First-principles data

r2SCAN+rVV10 gives LiBa2AlS4 in P21/m an electron mass (along c) of 0.35 m_e, an electron mass (normal to the bc plane) of 0.52 m_e and an electron mass (along b) of 0.86 m_e.